First-principles data

* InP (indium phosphide), Sn$_{\mathrm{P}}$, charge state -1: DFT-HSE06 d_Sn–In (4 nearest In) 2.68 Å, stretching force constant between tin and each of its 4 nearest indium atoms 7.9 eV/Å²